Simulation summary

[transition-state theory on rev-vdW-DF2//r2SCAN+rVV10 (no better than guessing on published processes)] pair of bare Pt(111) and, as its reference, amorphous SiO₂ with 4.1 OH/nm², initial uptake of Mo(CO)6 with no inhibitor, precursor pressure at the surface 10 Pa (remark: this method missed its lab check on sticking probabilities; first steps on ideal surfaces, not a film's selectivity; one patch of a glass that a learned potential made; the slab has a lower form; this approach missed its lab check on selectivity; uptake on Pt(111) may be too high): log10 of the uptake rate on Pt(111) over that on SiO2 (150 °C) = 11.6, log10 of the uptake rate on Pt(111) over that on SiO2 (250 °C) = 10.3, log10 of the uptake rate on Pt(111) over that on SiO2 (350 °C) = 9.3